1. V3WZr2 [R-3m, no. 166], Nb(Zr) defect, 12.5% Nb doping: rev-vdW-DF2 D(E) averaged from about 0.4 eV below to about 0.4 eV above E_F 1.350 states/eV per atom
2. BaGaPd2(11-20) slab [P6_3/mmc, no. 194], d_slab = 8.8 Å: HSE (remark: doubtful: it includes the strain energy of another functional's geometry) E_surf 0.77 J/m2